According to HSE06 on r²SCAN+rVV10 geometries, polar orthorhombic (Pca21) HfO2 with Si on 3.12% of the cation sites (stress-free, one quasi-random Hf31SiO64 cell, uniform polarization reversal with the polar and spacer layers swapping roles) (remark: not checked against measurements; may be too low, as this method's own top may lie elsewhere; another path to the same state is lower) has an activation barrier for ferroelectric switching of 24.9 meV per formula unit. At the r²SCAN+rVV10 level, La–Ti co-doped polar o-phase ZrO2 (Pca2_1) with La on 6.25% and Ti on 3.12% of cation sites, compensated by vacancies on 1.56% of O sites (fully relaxed, one Zr29La2TiO63 SQS, uniform switching through the tetragonal P4_2/nmc structure) (remark: not checked against measurements) shows an activation barrier for ferroelectric switching of 23.0 meV per formula unit, an energy of the switched state referenced to the as-built state, dopants staying on the same sites of 4.5 meV per formula unit and a c-axis spontaneous polarization, half the polarization change on switching of 46.8 μC/cm². According to DFT-r2SCAN, Ca and Ti co-doped wurtzite GaN (16.7% and 16.7% of cation sites, respectively) (unstressed, one Ga32Ca8Ti8N48 SQS, uniform polarity inversion across the flat-layer hexagonal state) (remark: not checked against measurements) has an activation barrier for ferroelectric switching of 281.5 meV per formula unit, an energy of the switched state referenced to the as-built state, dopants staying on the same sites of 1.0 meV per formula unit and a c-axis spontaneous polarization, half the polarization change on switching of 120.2 μC/cm². At the r²SCAN+rVV10 level, Ga,Ta-codoped polar orthorhombic ZrO2 (Pca2₁) with 3.12% Ga and 3.12% Ta on the cation sites (zero external stress, one special quasi-random Zr30GaTaO64 cell, domain-wall-free switching with interchange of the spacer and polar layers) (remark: not checked against measurements; the band's highest image may be no saddle; another path to the same state is lower) shows an activation barrier for ferroelectric switching of 84.8 meV per formula unit. At the DFT (LDA) level, polar orthorhombic (Pca21) ZrO2 with Al on 6.25% of the cation sites and compensating vacancies on 1.56% of the O sites (zero pressure, single Zr30Al2O63 SQS realization, uniform (no nucleation or domain walls) switching via Pbcm with through-plane O displacement past the cations) (remark: not checked against measurements) shows an activation barrier for ferroelectric switching of 122.1 meV per formula unit, an energy of the switched state referenced to the as-built state, dopants staying on the same sites of 14.6 meV per formula unit and a c-axis spontaneous polarization, half the polarization change on switching of 72.3 μC/cm². According to DFT-r2SCAN, Y–Sc co-doped polar o-phase HfO2 (Pca2_1) with Y on 6.25% and Sc on 6.25% of cation sites, compensated by vacancies on 3.12% of O sites (fully relaxed, one Hf28Y2Sc2O62 SQS, uniform switching through the tetragonal P4_2/nmc structure) (remark: not checked against measurements) has an activation barrier for ferroelectric switching of 47.4 meV per formula unit, an energy of the switched state referenced to the as-built state, dopants staying on the same sites of 17.8 meV per formula unit and a c-axis spontaneous polarization, half the polarization change on switching of 43.7 μC/cm². According to DFT-PBEsol, polar orthorhombic (Pca21) HfO2 with Ba on 3.12% of the cation sites and compensating vacancies on 1.56% of the O sites ((111) thin film, in-plane biaxial strain +3%, one Hf31BaO63 quasirandom supercell, homogeneous ferroelectric switching along the Pbcm path in which O²⁻ penetrates the cation planes) (remark: not checked against measurements) has an activation barrier for ferroelectric switching of 171.6 meV per formula unit, an energy of the switched state referenced to the as-built state, dopants staying on the same sites of 0.0 meV per formula unit and a c-axis spontaneous polarization, half the polarization change on switching of 73.3 μC/cm². According to DFT-PBEsol, wurtzite AlN alloyed with Sc at 8.33% of the cation sites ((0001) epitaxial film, biaxial strain of -3%, alloy modelled by one Al44Sc4N48 SQS, spatially uniform P reversal passing through hexagonal BN-like layers) (remark: not checked against measurements) has an activation barrier for ferroelectric switching of 599.7 meV per formula unit and an energy of the switched state referenced to the as-built state, dopants staying on the same sites of 0.0 meV per formula unit. According to HSE06 on r²SCAN+rVV10 geometries, wurtzite Al0.67Sc0.33N alloyed with Lu at 4.17% of the cation sites (unstressed, one Al30Sc16Lu2N48 SQS, uniform polarity inversion across the flat-layer hexagonal state) (remark: not checked against measurements) has an activation barrier for ferroelectric switching of 79.6 meV per formula unit. At the DFT-PBEsol level, wurtzite AlN alloyed with Sc at 16.7% of the cation sites ((0001) epitaxial film, biaxial strain of +1%, alloy modelled by one Al40Sc8N48 SQS, spatially uniform P reversal passing through hexagonal BN-like layers) (remark: not checked against measurements) shows an activation barrier for ferroelectric switching of 219.9 meV per formula unit and an energy of the switched state referenced to the as-built state, dopants staying on the same sites of 0.7 meV per formula unit. At the DFT-PBEsol level, polar orthorhombic (Pca21) HfO2 with Sc on 6.25% of the cation sites and compensating vacancies on 1.56% of the O sites (ε = -3% (biaxial), (001) film, Hf30Sc2O63 SQS supercell, uniform P reversal along the tetragonal-mediated path) (remark: not checked against measurements) shows an activation barrier for ferroelectric switching of 62.1 meV per formula unit, an energy of the switched state referenced to the as-built state, dopants staying on the same sites of 6.4 meV per formula unit and a c-axis spontaneous polarization, half the polarization change on switching of 59.2 μC/cm². At the DFT-PBEsol level, polar orthorhombic (Pca21) Hf0.5Zr0.5O2 with Co on 3.12% of the cation sites and compensating vacancies on 1.56% of the O sites (cell relaxed to zero stress, single Zr16Hf15CoO63 SQS, lowest-energy polarization inversion path found with no imposed uniformity, 32 f.u.) (remark: not checked against measurements) shows an activation barrier for ferroelectric switching of 43.3 meV per formula unit. According to DFT (LDA), polar orthorhombic (Pca21) ZrO2 with Gd on 6.25% of the cation sites and compensating vacancies on 1.56% of the O sites (ε = +1% (biaxial), (111) film, Zr30Gd2O63 SQS supercell, uniform P reversal along the tetragonal-mediated path) (remark: not checked against measurements; the tetragonal structure is distorted) has an activation barrier for ferroelectric switching of 23.2 meV per formula unit, an energy of the switched state referenced to the as-built state, dopants staying on the same sites of 12.0 meV per formula unit and a c-axis spontaneous polarization, half the polarization change on switching of 47.5 μC/cm². At the DFT-r2SCAN level, Ga/F co-substituted polar orthorhombic Hf0.5Zr0.5O2, Ga at 6.25% of the cation sublattice and F at 3.12% of the anion sublattice (cell relaxed to zero stress, single Hf15Zr15Ga2O62F2 SQS, lowest-energy polarization inversion path found with no imposed uniformity, 32 f.u.) (remark: not checked against measurements) shows an activation barrier for ferroelectric switching of 42.2 meV per formula unit. At the DFT-PBEsol level, Sn-doped polar orthorhombic (Pca2_1) HfO2 with Sn on 6.25% of the cation sites and uncompensated vacancies on 3.12% of the O sites (zero external stress, one special quasi-random Hf30Sn2O62 cell, domain-wall-free switching with interchange of the spacer and polar layers) (remark: not checked against measurements; another path to the same state is lower) shows an activation barrier for ferroelectric switching of 90.6 meV per formula unit. At the r²SCAN+rVV10 level, polar orthorhombic (Pca21) ZrO2 with Mg on 3.12% of the cation sites and compensating vacancies on 1.56% of the O sites ((001) film at +2% biaxial strain, one quasi-random Zr31MgO63 cell, uniform polarization reversal with oxygen crossing the cation planes, through Pbcm) (remark: not checked against measurements) shows an activation barrier for ferroelectric switching of 134.4 meV per formula unit, an energy of the switched state referenced to the as-built state, dopants staying on the same sites of 0.0 meV per formula unit and a c-axis spontaneous polarization, half the polarization change on switching of 69.0 μC/cm². At the DFT (LDA) level, polar orthorhombic (Pca21) ZrO2 with Al on 6.25% of the cation sites and compensating vacancies on 1.56% of the O sites ((111) thin film, in-plane biaxial strain 0%, one Zr30Al2O63 quasirandom supercell, homogeneous ferroelectric switching along the Pbcm path in which O²⁻ penetrates the cation planes) (remark: not checked against measurements) shows an activation barrier for ferroelectric switching of 127.6 meV per formula unit, an energy of the switched state referenced to the as-built state, dopants staying on the same sites of 14.7 meV per formula unit and a c-axis spontaneous polarization, half the polarization change on switching of 71.9 μC/cm². At the r²SCAN+rVV10 level, wurtzite GaN with Mg on 25% of the cation sites and Nb on 12.5% of the cation sites (stress-free, one quasi-random Ga30Mg12Nb6N48 cell, lowest unconstrained path found for polarization reversal in 48 formula units) (remark: not checked against measurements) shows an activation barrier for ferroelectric switching of 78.7 meV per formula unit. At the HSE06 on r²SCAN+rVV10 geometries level, polar HfO2 (Pca2_1, No. 29) with 12.5% Al occupancy of the cation positions, the dopants grouped on adjoining sites and 3.12% of the O positions left empty to compensate (Hf28Al4O62 cell at zero stress, coherent polarization reversal along the Pbcm pathway, O ions moving across the cation planes) (remark: not checked against measurements) shows an activation barrier for ferroelectric switching of 201.9 meV per formula unit. According to DFT (LDA), AlN (wurtzite), Sc content 25% of all cation sites, adjacent basal planes filled in turn by Sc (zero stress, Al36Sc12N48 supercell, homogeneous polarization switching via the layered hexagonal phase) (remark: not checked against measurements) has an activation barrier for ferroelectric switching of 114.0 meV per formula unit and an energy of the switched state referenced to the as-built state, dopants staying on the same sites of -0.3 meV per formula unit. According to DFT-r2SCAN, Zn and Zr co-doped wurtzite GaN (4.17% and 4.17% of cation sites, respectively) (cell relaxed to zero stress, single Ga44Zn2Zr2N48 SQS, lowest-energy polarization inversion path found with no imposed uniformity, 48 f.u.) (remark: not checked against measurements) has an activation barrier for ferroelectric switching of 109.8 meV per formula unit. According to r²SCAN+rVV10, Zn and Hf co-doped wurtzite AlN (4.17% and 4.17% of cation sites, respectively) (cell relaxed to zero stress, single Al44Zn2Hf2N48 SQS, lowest-energy polarization inversion path found with no imposed uniformity, 48 f.u.) (remark: not checked against measurements) has an activation barrier for ferroelectric switching of 84.7 meV per formula unit. At the DFT-r2SCAN level, polar orthorhombic (Pca21) Hf0.5Zr0.5O2 with Al on 6.25% of the cation sites and compensating vacancies on 1.56% of the O sites ((001) thin film, in-plane biaxial strain -2%, one Hf15Zr15Al2O63 quasirandom supercell, homogeneous ferroelectric switching along the Pbcm path in which O²⁻ penetrates the cation planes) (remark: not checked against measurements) shows an activation barrier for ferroelectric switching of 133.0 meV per formula unit, an energy of the switched state referenced to the as-built state, dopants staying on the same sites of 14.0 meV per formula unit and a c-axis spontaneous polarization, half the polarization change on switching of 71.5 μC/cm². According to DFT (LDA), polar orthorhombic (Pca21) HfO2 with Nb on 6.25% of the cation sites and N on 3.12% of the anion sites (stress-free, one quasi-random Hf30Nb2O62N2 cell, uniform polarization reversal with the polar and spacer layers swapping roles) (remark: not checked against measurements) has an activation barrier for ferroelectric switching of 126.0 meV per formula unit, an energy of the switched state referenced to the as-built state, dopants staying on the same sites of 3.4 meV per formula unit and a c-axis spontaneous polarization, half the polarization change on switching of 58.1 μC/cm². According to DFT-PBEsol, the polar Pca2₁ phase of HfO2 doped with N on 3.12% of anion sites and compensated by vacancies on 1.56% of O sites (Hf32O61N2 cell relaxed to zero stress, P reversal in 32 f.u., lowest-energy path obtained with no constraints imposed) (remark: not checked against measurements) has an activation barrier for ferroelectric switching of 51.7 meV per formula unit. At the DFT-PBEsol level, Si-doped polar orthorhombic (Pca2_1) HfO2 with Si on 6.25% of the cation sites and uncompensated vacancies on 1.56% of the O sites (fully relaxed, one Hf30Si2O63 SQS, uniform switching through the tetragonal P4_2/nmc structure) (remark: not checked against measurements; the tetragonal structure is distorted) shows an activation barrier for ferroelectric switching of 55.0 meV per formula unit, an energy of the switched state referenced to the as-built state, dopants staying on the same sites of 26.9 meV per formula unit and a c-axis spontaneous polarization, half the polarization change on switching of 45.8 μC/cm². At the r²SCAN+rVV10 level, wurtzite GaN alloyed with Sc at 16.7% of the cation sites ((0001) film, biaxial strain ε = -3%, one Ga40Sc8N48 quasirandom cell, lowest-lying unconstrained +P to −P path found, 48 f.u.) (remark: not checked against measurements) shows an activation barrier for ferroelectric switching of 116.5 meV per formula unit. According to DFT-r2SCAN, Ca and Si co-doped wurtzite AlN (8.33% and 8.33% of cation sites, respectively) ((0001) film, biaxial strain ε = +3%, one Al40Ca4Si4N48 quasirandom cell, lowest-lying unconstrained +P to −P path found, 48 f.u.) (remark: not checked against measurements) has an activation barrier for ferroelectric switching of 66.9 meV per formula unit. According to HSE06 on r²SCAN+rVV10 geometries, polar o-ZrO2 with 6.25% of the cations replaced by Ce (zero external stress, one special quasi-random Zr30Ce2O64 cell, domain-wall-free switching with interchange of the spacer and polar layers) (remark: not checked against measurements) has an activation barrier for ferroelectric switching of 31.5 meV per formula unit. At the r²SCAN+rVV10 level, polar orthorhombic (Pca21) HfO2 with Al on 6.25% of the cation sites and compensating vacancies on 1.56% of the O sites ((111) film at 0% biaxial strain, one quasi-random Hf30Al2O63 cell, uniform polarization reversal through the tetragonal structure) (remark: not checked against measurements; the tetragonal structure is distorted) shows an activation barrier for ferroelectric switching of 55.9 meV per formula unit, an energy of the switched state referenced to the as-built state, dopants staying on the same sites of 38.0 meV per formula unit, a c-axis spontaneous polarization, half the polarization change on switching of 44.3 μC/cm² and an OOP spontaneous polarization of 25.8 μC/cm². At the DFT-r2SCAN level, polar orthorhombic (Pca21) ZrO2 with Ti on 6.25% of the cation sites ((111) film at +1% biaxial strain, one quasi-random Zr30Ti2O64 cell, uniform polarization reversal with oxygen crossing the cation planes, through Pbcm) (remark: not checked against measurements) shows an activation barrier for ferroelectric switching of 147.6 meV per formula unit, an energy of the switched state referenced to the as-built state, dopants staying on the same sites of 3.2 meV per formula unit and a c-axis spontaneous polarization, half the polarization change on switching of 73.7 μC/cm². At the DFT-r2SCAN level, polar o-Hf0.5Zr0.5O2 with 6.25% of the cations replaced by Te (cell relaxed to zero stress, single Hf15Zr15Te2O64 SQS, lowest-energy polarization inversion path found with no imposed uniformity, 32 f.u.) (remark: not checked against measurements) shows an activation barrier for ferroelectric switching of 54.6 meV per formula unit.